compound  space group  method  result
β-Si3N4  P63/m  r2SCAN meta-GGA  n-type DOS effective mass 0.77 m0; effective conduction band density of states (300 K) 1.7e+19 cm⁻³; energy of the next conduction band above the lowest one 0.20 eV; hole mass 1.1 m0; mdh* 1.8 m0; effective density of states in the valence band at 300 K 5.8e+19 cm⁻³
triclinic CsMnP₆O₁₈  P1̄, #2  r²SCAN+U  cell volume per atom 15.8 Å³/atom
tetragonal YZr₂N₃  I4/mmm, #139  r2SCAN meta-GGA  worst-axis ρ0λ 15.3 ×10⁻¹⁶ Ω m²
orthorhombic Co₂Pd₄As₃  Amm2, #38  r2SCAN meta-GGA  orbital-resolved DOS at EF for Co 3d (eV⁻¹ per Co atom) 0.62; orbital-resolved DOS at EF for Pd 4d (eV⁻¹ per Pd atom) 0.18; orbital-resolved DOS at EF for As 4s (eV⁻¹ per As atom) 0.048; orbital-resolved DOS at EF for As 4p (eV⁻¹ per As atom) 0.20